Simulation summary

[PBEsol on r2SCAN geometries] Y substituting for Pd in amorphous Pd80Si20, avg. over sites (remark: not checked against measurements; a learned potential made the glass): substitution energy relative to bulk Y and bulk Pd = -1.59 eV